When an In atom (bonded to 4 O and 1 H; to 5 O without the defect; 1.93 Å from the defect) at an O vacancy holding one H (charge -1; as H on metal; the missing O was bonded to 3 In; nearest metals In at 1.7 Å, In at 1.7 Å, In at 2.2 Å, Zn at 3.1 Å and Zn at 3.3 Å) in a-InGaZnO4 (low density, 4.75 g/cc) is calculated with r2SCAN meta-GGA (remark: such values missed their lab check, which had only other elements; a learned potential made the glass; it may ionize in a larger cell; metals trap two of the electrons, and in HSE06 such forms are almost never as stable as charge +1), the C_Q(¹¹⁵In) is 212 MHz and the η (EFG) is 0.49.
We ran HSE06 hybrid DFT on Ag diffusing interstitially in sinoite (Si2N2O) (path: the lowest for long-range travel along one line, charge 0) (remark: not checked against measurements) and found that its activation barrier for hopping is 0.47 eV and its activation volume for migration (positive when the barrier increases with pressure) is 1.3 Å3.
We ran HSE06 on r2SCAN geometries on an In atom (bonded to 5 O; to 6 O without the defect; 3.51 Å from the defect) at interstitial H (charge -1; as a hydroxyl; nearest metals In at 2.5 Å, In at 2.6 Å, In at 2.7 Å, Ga at 2.8 Å and Ga at 3.1 Å) in In-Ga-O in the amorphous phase (In:Ga at. ratio 2:1) (remark: such values missed their lab check, which had only other elements; a learned potential made the glass; metals trap two of the electrons, and in HSE06 such forms are almost never as stable as charge +1; includes a lasting rearrangement of the glass) and found that its C_Q(¹¹⁵In) is 179 MHz.
We ran rev-vdW-DF2 on adsorbed Zn cluster of size n = 4 on an isolated MoS2 monolayer with a 1/16 fraction of S vacancies in its top S plane (lowest form found, unreacted with the surface) (remark: the same calculation in r2SCAN+rVV10 missed its lab check; a cluster changed between flat and heaped in this method; the flat form isn't level) and found that its energy per atom relative to the bulk metal is 0.52 eV and its cluster binding energy per atom with respect to atoms in vacuum (> 0 if bound) is 0.58 eV.